DFT results

When a Zn atom (bonded to 4 O; 3.21 Å from the defect) at interstitial H (charge -1; as a hydroxyl; nearest metals Ga at 2.4 Å, Zn at 2.5 Å, Zn at 3.1 Å, Ga at 3.1 Å and Zn at 3.2 Å) in gallium zinc oxide (amorphous, 2 Ga per 1 Zn) is calculated with HSE06 on r2SCAN geometries (remark: such values missed their lab check; a learned potential made the glass; it may ionize in a larger cell; metals trap two of the electrons), the C_Q (e²qQ/h) of ⁶⁷Zn is 21.2 MHz.

We ran PBE0-D3(BJ)//ωB97X-D3(BJ) on the reactant complex of the gas-phase protolysis Hf(N(CH3)2)3Cp + HCOOH → Hf(N(CH3)2)3(HCOO) + CpH (spin-zero state) (remark: not checked against measurements) and found that its 298 K enthalpy referenced to the isolated reactants is -56.4 kJ/mol.

When a C atom (in C2H3O2; bonded to 3 H and C) of reacted acetic acid (split into C2H3O2 (on Zn) and H (on F)) on fluorinated wurtzite ZnO(0001), with 5.6 bridging F per nm² (coverage 0.92 per nm²) is calculated with PBEsol ΔSCF on r2SCAN+rVV10 geometries (remark: not checked against measurements; the slab has an unscreened polarization field; other products may be lower), the C 1s core-level shift (CLS) from the line of C with bonds to 3 H and to C in gas-phase AcOH is -1.01 eV.

We ran HSE06 on N on O's site next to interstitial Li in α-quartz SiO2 (P3221) (in its lowest form at each charge) (remark: the supercell may bias an open shell's anisotropy; not checked against measurements) and found that its sensitivity of the defect formation energy to biaxial tensile strain in the (001) plane, charge state +1, electron chemical potential at the VBM is -32 meV/%, its lowest slope of formation energy vs. tensile strain among defect orientations, uniaxial stress along [100], charge +1, Fermi level at the valence band maximum is -26 meV/% and its strain coefficient of the formation energy (tension positive) for uniaxial loading along [100] with free lateral relaxation, most positive over orientations, charge +1, Fermi level at E_V is -8 meV/%.

When *N2H4 → *NH2NH + *H on Ir(111) predosed with chlorine to 7.8 atoms nm⁻² (lateral cell area: 1.03 nm²) is calculated with harmonic transition-state theory on RPBE//rev-vdW-DF2 (remark: the barrier may be too high, as the path starts above the reactants' lowest state; the layer rearranges into a higher form than its reference, and a lower one may exist; the search may have missed a lower arrangement of the layer), the log10(k_rev/s⁻¹) at 300 °C, per site at unit coverages is 5.9.

When F diffusion along the coincidence interface between Rh (111) and the N-terminated (0001) face of WC-type TaN (lattices matched 16:13 by surface cells, in-plane rotation 13.9°, TaN lattice strained to fit by 1.5% and 1.5%) is calculated with RPBE (remark: the same calculation in r2SCAN missed its lab check; an idealized interface), the excess energy of F on a substitutional site over the most favorable F configuration there is 0.22 eV and the relative energy of the substitutional F–vacancy pair on Rh sites, referenced to the most stable F state there is 0.00 eV.

We ran RPBE on r2SCAN geometries on Be on Ru's site in amorphous Ru50Zr50 (mean over sites) (remark: not checked against measurements; a learned potential made the glass) and found that its substitution energy relative to bulk Be and bulk Ru is 0.33 eV.

We ran RPBE on Li_Ta in rock salt TaC (Fm-3m) (remark: not checked against measurements) and found that its triply degenerate eigenvalue of the elastic dipole tensor (> 0 for dilatation of the crystal) is -3.5 eV.